DFT results

- a-HfO2 with 6.7 F/nm², ligand transfer F* + Ga(CH3)3 → CH3* + GaF(CH3)2, which hands CH3 to a top Hf atom (originally bonded to 5 F and 1 O), surface unit cell of 1.19 nm²: r²SCAN+rVV10 (remark: one patch of a glass that a learned potential made; the saddle may be that of another motion; the surface is metastable, as it has a lower form) C-Hf separation at the saddle point (bond formed in the reaction) 2.24 Å, Ga-F separation at the saddle point (bond formed in the reaction) 1.79 Å, r(Ga-C) at the TS, bond broken 2.80 Å, r(F-Hf) at the TS, bond broken 3.50 Å, lower-bound estimate of the imaginary harmonic frequency at the transition state 26 cm⁻¹